Computed values

compound & space group & system & functional & C vacancy formation energy with RPA correction [eV] \\
\hline
TiTa2C3 & Immm & neutral C vacancy & r2SCAN with the RPA's correction & 0.75 \\
TaV2C & Cmcm & neutral C vacancy & r2SCAN with the RPA's correction & 3.52 \\